Computed values

Calculations on Zn substituting for Si at the (110) twin boundary in MnP-type NiSi (one solute atom per 0.68 nm²) with r²SCAN (remark: not checked against measurements) yield a segregation energy from a substitutional site in bulk NiSi (negative if bound) (most stable site) of -0.35 eV.